a-InGaZnO4 (low density, 5.53 g/cc), Ga atom (bonded to 4 O; to 5 O without the defect; 2.21 Å from the defect) at an O vacancy (charge +2; the missing O was bonded to 1 In, 2 Ga and 1 Zn; nearest metals Ga at 2.1 Å, Ga at 2.2 Å, In at 2.5 Å, Zn at 2.8 Å and Ga at 3.7 Å) by r2SCAN (remark: such values missed their lab check; a learned potential made the glass; the sign means little, as η is near 1) => quadrupole coupling C_Q of ⁷¹Ga 14.4 MHz, field-gradient asymmetry η 0.92